Simulation summary

transition-state theory on ωB97M-V//PBE0-D3(BJ) run on the gas-phase reaction MoCl6 + NH3 → MoCl5(NH2) + HCl (remark: not checked against measurements; the barrier from the reactants' complex may be much higher) finished: log10 of the rate per molecule in s⁻¹ at a co-reactant partial pressure of 100 Pa and 200 °C = -2.5, log10 of the rate per molecule in s⁻¹ at a co-reactant partial pressure of 100 Pa and 300 °C = -1.5, log10 of the rate per molecule in s⁻¹ at a co-reactant partial pressure of 100 Pa and 400 °C = -0.7
HSE06 on r2SCAN geometries run on amorphous In-Zn-O with In:Zn = 2:1, O atom (of a hydroxyl; neighbours Zn at 2.06 Å (which has 4 O), In at 2.19 Å (6 O); H at 0.995 Å; 1.0 Å from the defect) at interstitial H (charge -1; as a hydroxyl; nearest metals Zn at 2.4 Å, In at 2.8 Å, In at 2.9 Å, In at 3.0 Å and In at 3.1 Å) (remark: such values missed their lab check; a learned potential made the glass; metals trap two of the electrons, and in HSE06 such forms are almost never as stable as charge +1) finished: ¹⁷O NMR quadrupolar coupling parameter C_Q = -4.67 MHz, η (EFG) = 0.39
LDA run on wurtzite ZnO doped with 8.33% Cd on the cation sites, (0001) film, equibiaxial strain +2%, one SQS realization, cell contents Zn44Cd4O48 (remark: not checked against measurements) finished: piezoelectrically stiffened longitudinal sound velocity along the c axis = 5.95 km/s
r2SCAN run on 4H-SiC [P63mc], Mg on Si's site next to a vacancy of C, 4H polytype, charge -2, on the C site with 4 Si at 1.88 to 1.90 Å and the Si site with 4 C at 1.88 to 1.89 Å, atom: Mg with 3 C at 2.10 to 2.16 Å, part of the defect (remark: the vacancy's electrons may be shared out unevenly) finished: net Bader charge on Mg in the ground state = 1.57 e